Computed values

* zircon-type lutetium orthovanadate, geometry: r2SCAN: HSE06 with spin-orbit coupling computed bandgap 4.5 eV; vs observed: band gap = 3.8 eV (single crystal)